Simulation summary

crystal, case, functional, remark, nuclear quadrupole coupling constant C_Q of ⁷¹Ga [MHz], quadrupolar asymmetry
non-crystalline InGaZnO4 formed by cooling at 3 kelvin per picosecond, "Ga atom (bonded to 5 O at 1.85 to 2.13 Å), pristine structure from quench run 5", r2SCAN meta-GGA, such values missed their lab check; a learned potential made the glass, 25.7, 0.80